Computed values

compound; symmetry; case; theory; remark; γ_surf [J/m2]
GaZnAgS₃ (010); Cm; slab thickness = 5.7 Å; DFT-LDA; doubtful: it includes the strain energy of another functional's geometry; 0.6
Zn₂Mg₂S₃Te (010); Cm; slab thickness = 8.0 Å; PET-MAD-S 1.6 (machine-learned potential); -; 0.4
YbPdPb; P-62m; (10-10) surface, 20.3 Å film; HSE06 hybrid DFT; doubtful: it includes the strain energy of another functional's geometry; 0.9
RhNiCu2; R-3m; (11-20) surface, 3.9 Å film; PET-OMat-S (machine-learned potential); -; 2.0